First-principles data

Q: What does r²SCAN+rVV10 give for the band of the Si-H stretch of SiH bonded to three Si (2 modes per cell) at the reacting site after the step SiH3Cl(g) → SiH3* + Cl* (at two bonded surface atoms (bare Si and bare Si)) on otherwise H-covered Si(110) (1.3 nm² cell) (remark: not checked against measurements; this method's intensities are noisy on Si and Ge, and weak ones by twofold or more; the product may have lower forms)?
A: The IR band intensity per simulation cell (electric field along the surface normal) is 12 km/mol.

Q: What does rev-vdW-DF2 give for the band of the bend of NH bonded to two Si (the highest in wavenumber of 3 such; one mode per cell) at the reacting site after the step N-H* + SiMe3Cl → N-SiMe2Cl* + CH4 on β-Si3N4(0001) surface terminated with 6.0 NH2 and 6.0 NH per nm² (1.5 nm² supercell) (remark: not checked against measurements; the product may have lower forms)?
A: The IR band intensity per simulation cell (electric field along the surface normal) is 78 km/mol.

Task: estimate the rev-vdW-DF2 result for the band of the skeletal bend at CH bonded to two C and Hf (the lower in wavenumber of 2 such; 2 modes per cell) at the reacting site after the step O-H* + Hf(MeCp)2Me(OMe) → O-Hf(MeCp)2(OMe)* + CH4 on low-cristobalite SiO2(101) (single-silanol coverage: 4.9 nm⁻²) (1.6 nm² supercell) (remark: not checked against measurements; the product may have lower forms).
Answer: IR band intensity per simulation cell (electric field along the surface normal) 0.7 km/mol

Q: What does rev-vdW-DF2 give for the band of the bend of OH bonded to Al (one mode per cell) at the reacting site before the step O-H* + SiMe3(NMe2) → O-SiMe3* + HNMe2 on a-Al2O3 with 7.2 surface OH sites per nm² (1.1 nm² supercell) (remark: not checked against measurements; one small patch, and a learned potential made the glass)?
A: The IR band intensity per simulation cell (electric field along the surface normal) is 99 km/mol.

Task: estimate the GGA-PBEsol result for the band of the Hf-N stretch of N bonded to two C and Hf (mixed with the rock of CH3 bonded to C; rock of CH3 bonded to N; the highest in wavenumber of 3 such; one mode per cell) at the reacting site after the step O-H* + Hf(NEtMe)4 → O-Hf(NEtMe)3* + HNEtMe on OH/H-terminated Ge(100)-(2×1) (one of each per dimer, all OH on the same side of the dimer row) (1.3 nm² supercell) (remark: not checked against measurements; the product may have lower forms).
Answer: IR band intensity per simulation cell (electric field along the surface normal) 1.9 km/mol